Calculated properties

hexagonal CuAuO$_2$ (P6$_3$/mmc, hexagonal), (10$\bar{1}$0) slab, 5.2 Å film | PBEsol | γ$_{surf}$: 0.3 J m-2
tetragonal Zr$_3$Ti$_2$Ag (P4/mmm, tetragonal), (110) slab, 6.5 Å film | r²SCAN+SOC | workfunction: 3.8 eV